Computed values

formula & symmetry & system & method & substitution energy E$_{sub}$ [eV] \\
\hline
MgCd5Te6 & P-4m2 & P substituting for Te (site 1 of 3), 1 in 12 & r2SCAN+D4 & 1.9 \\
tetragonal F4 La2 S2 Sr1 & I4/mmm & Bi on the S site (Bi$_{S}$), 1/8 substitution & MACE-MPA-0 (machine-learned potential) & 4.5 \\